Calculated properties

formula & symmetry & case & functional & remark & result \\
\hline
La$_4$Ag$_5$Au & Amm2 & - & HSE06 hybrid DFT & - & volume per atom 27 Å^3/atom \\
ScTaCoSi$_2$ & C2/m & - & r2SCAN meta-GGA & - & volume per atom 15 Å^3/atom \\
B$_4$N$_3$Sb & Amm2 & in the B$_4$N$_3$As lattice & r2SCAN meta-GGA & - & average nearest-neighbor distance ⟨d$_{NN}$⟩ 1.625 Å; ⟨d⟩ from the Sb site to its 4 NNs 1.992 Å \\
Ca$_5$MnSe$_6$ & C2/m & - & GGA-PBEsol & doubtful & CBM effective mass 0.46 mₑ \\
BaHfSb$_2$O$_8$ & P$\bar{3}$m1 & - & DFT-LDA & - & CBM effective mass 0.42 mₑ \\
CdSb$_2$ & I4$_1$22 & - & GGA-PBEsol & - & elastic stiffness coefficient c$_{33}$ 64.22 GPa; elastic stiffness coefficient c$_{44}$ 23.66 GPa; VRH Poisson's ratio 0.323 \\
Sb4N6Se & Pnnm & - & GGA-PBEsol & - & volume per atom 21 Å^3/atom \\
PtNi2Ge4 & R-3m & +2.4% biaxial strain in the (0001) plane, other dimensions held & GGA-PBEsol & - & electronic DOS in a window of about ±0.2 eV centered on the Fermi energy 0.361 states/eV per atom; E(ε) − E(0) 15.96 meV/atom; half-trace of the in-plane stress tensor (compression negative) 6.784 GPa \\
Fe2Co3PtNi2 & Pmm2 & - & GGA-PBEsol & - & magnetic moment 1.5 μB/atom \\
AuInGeS$_4$ & I$\bar{4}$ & - & WC & - & formation enthalpy -0.3 eV per atom \\
BaIrO2 & Cmcm & +2% biaxial strain in the (010) plane & GGA-PBEsol & - & electronic DOS in a window of about ±0.2 eV centered on the Fermi energy 0.410 states/eV per atom; E(ε) − E(0) 6.528 meV/atom; half-trace of the in-plane stress tensor (compression negative) 3.093 GPa \\
Fe$_3$B & Pnma & +1.5% uniaxial strain parallel to [001] & PBEsol+DMFT & - & highest long-lived on-site d-electron moment in the paramagnetic (PM) phase 1.278 μ_B; instantaneous d-shell moment (maximum over sites) 2.113 μ_B; mass enhancement m*/m 2.393 \\
ordered Mg$_2$Ga$_{0.5}$In$_{2.5}$ & P4/mmm & - & SevenNet-0 (machine-learned potential) & - & bulk modulus K 40 GPa \\
ZrPt$_8$ & I4/mmm & - & GGA-PBEsol & - & volume per atom 15 Å^3/atom \\
PbTi$_3$O$_7$ & P2$_1$/m & - & B1WC & - & theoretical minimum direct energy gap 3.605 eV \\
V$_6$PdPt & Pm$\bar{3}$ & - & SevenNet-l3i5 (machine-learned potential) & - & volume per atom 14 Å^3/atom \\